Simulation summary

Task: estimate the GGA-PBEsol result for the Ta-V-Cr-Ga compound TaV5CrGa in Pmm2.
Answer: B_0 200 GPa

Q: What does r2SCAN+rVV10 give for the manganese palladium platinum oxide MnPdPtO6 in P312?
A: The B_0 is 86 GPa.

Q: What does GGA-PBEsol give for MgCo2As2 in Fmmm?
A: The B_0 is 121 GPa.

Q: What does GGA-PBEsol give for NaAcPb2S4 in I4/mmm?
A: The B_0 is 54 GPa.